{"compound": "SnGeSi", "space_group": "No. 8", "method": "HSE06 hybrid DFT", "ΔH_mix relative to Ge2Si (Imma) and Sn2Si (Imma) [meV per atom]": 8.896}